Simulation summary

Crystal & Symmetry & System & Functional & Surface energy [J/m2] \\
\hline
Al3 Ge2 Pt1 Y3 & P$\bar{6}$2m & (10$\bar{1}$0) surface plane, 12.0 Å film & MACE-MPA-0 (machine-learned potential) & 1.12 \\
Ba5 In4 Mg4 & C2/m & (101) surface plane, 14.1 Å film & r2SCAN & 0.57 \\